{"compound": "Mn2Ba2OSe2F2", "space_group": "I4/mmm", "method": "r2SCAN + spin-orbit coupling", "orbital moments (spins along c, Mn) [μB]": 0.004, "orbital moments (spins along a, Mn) [μB]": 0.008}
{"compound": "GaIrLa", "space_group": "Pnma", "method": "r²SCAN", "field gradient Vzz (Ir) [×10²¹ V/m²]": 31.1, "field gradient's asymmetry (Ir)": 0.25}
{"compound": "PtGeS3", "space_group": "C2/m", "method": "HSE06 + spin-orbit coupling", "undoped conductivity over relaxation time (best conducting, 900 K) [×10¹⁸ per Ω m s]": 2.3e-05, "undoped conductivity over relaxation time (second, 900 K) [×10¹⁸ per Ω m s]": 1.6e-05, "undoped conductivity over relaxation time (third, 900 K) [×10¹⁸ per Ω m s]": 1.6e-05}
{"compound": "SrEuO2H2I2", "space_group": "Cm", "method": "r2SCAN+U", "Curie temperature [K]": 0.64, "mean field temperature [K]": 0.88, "Curie Weiss temperature [K]": 0.88, "magnon bandwidth [meV]": 0.13, "spin wave stiffness [meV Å²]": 0.35, "exchange stiffness [pJ/m]": 0.01}